transition-state theory on ωB97M(2)//PBE0-D3(BJ) predicts that the gas-phase reaction Sn(NEt2)4 + H2O → Sn(NEt2)3(OH) + HNEt2 (remark: not checked against measurements; the barrier from the reactants' complex may be much higher) has a log10 of the rate per molecule in s⁻¹ under 100 Pa of the co-reactant (200 °C) of 0.9, a log10 of the rate per molecule in s⁻¹ under 100 Pa of the co-reactant (300 °C) of 1.1 and a log10 of the rate per molecule in s⁻¹ under 100 Pa of the co-reactant (400 °C) of 1.2.

transition-state theory on PBE0-D3(BJ) gives the gas-phase reaction WOF4 + SiH4 → W(O)HF3 + SiH3F (remark: not checked against measurements) a log10 of the rate per molecule in s⁻¹ under 100 Pa of the co-reactant (200 °C) of -7.8, a log10 of the rate per molecule in s⁻¹ under 100 Pa of the co-reactant (300 °C) of -5.9 and a log10 of the rate per molecule in s⁻¹ under 100 Pa of the co-reactant (400 °C) of -4.6.